Computed values

| Compound | Symmetry | Theory | Result |
|---|---|---|---|
| IrNb4Se10 | P-1 | r2SCAN+rVV10 | iridium electric field gradient (V_zz) -12.5 ×10²¹ V/m²; η_Q(Ir) 0.82; absolute value of the nuclear quadrupole coupling constant of iridium 247 MHz; frequency of the uppermost Ir NQR line 137 MHz |
| Ca2AuSn2 | C2/m | r²SCAN | gold electric field gradient (V_zz) 17.1 ×10²¹ V/m²; η_Q(Au) 0.17; absolute value of the nuclear quadrupole coupling constant of gold 226 MHz; frequency of the uppermost Au NQR line 114 MHz |